Calculated properties

When a neutral Al vacancy in IrAlF6 (space group R-3) (32-atom cell, from the pure elements) is calculated with HSE06, the E_f is 11.1 eV.
We ran PET-MAD-S 1.6 (machine-learned potential) on the Zn_Mg (q = 0) defect in MgLaCuZn (space group F4̄3m, cubic) (32-atom cell, from the pure elements) and found that its E_f is 0.2 eV.
We ran HSE06 on a neutral Au vacancy in ZrAuGa2 (space group P4/mmm) (32-atom cell, from the pure elements) (remark: doubtful: it includes the strain energy of another functional's geometry) and found that its E_f is 1.5 eV.
We ran LDA on a neutral Zn vacancy (site 2 of 3) in MgZn3S3Te (space group Pm) (32-atom cell, from the pure elements) (remark: doubtful: it includes the strain energy of another functional's geometry) and found that its E_f is 3.2 eV.
When the V_Pt (q = 0) defect in Ca₂PtPdSn₄ (space group Amm2, orthorhombic) (32-atom cell, from the pure elements) is calculated with HSE06 (remark: doubtful: it includes the strain energy of another functional's geometry), the E_f is 2.4 eV.
We ran LDA on the V_Cu (q = 0) defect (9-fold site) in AgCu₂Al (space group P4mm, tetragonal) (32-atom cell, from the pure elements) (remark: doubtful: it includes the strain energy of another functional's geometry) and found that its E_f is 1.2 eV.
We ran TM on a neutral Cd vacancy in spinel CdIn2Se4 (space group Fd-3m) (28-atom cell, from the pure elements) (remark: doubtful: it includes the strain energy of another functional's geometry) and found that its E_f is 2.9 eV.
We ran HSE06 on a neutral Sb vacancy (site 2 of 3) in In4PSb3 (space group R3m) (32-atom cell, from the pure elements) (remark: doubtful: it includes the strain energy of another functional's geometry) and found that its E_f is 2.5 eV.